Simulation summary

interstitial B at the Σ11 (113)[1-10] symmetric tilt grain boundary in fluorite CoSi2, one solute atom per 0.94 nm² by DFT (r2SCAN) (remark: not checked against measurements; it's nearly two separate defects in one place; on the faces it's nearly two separate defects; the fracture surfaces are metastable; may depend strongly on the coverage; the host has moments that may be an artifact) => Rice-Wang strengthening energy per solute atom (positive = strengthening, negative = embrittling), solute in its most stable site on either fracture surface -1.06 eV, change in work of separation per unit area (solute at its most stable site on either fracture surface) -0.18 J m-2, free-surface segregation energy from its most stable form, which pushes one Co off its site into an interstice, in bulk CoSi2 (negative if bound) (solute at its most stable site on either fracture surface) -1.07 eV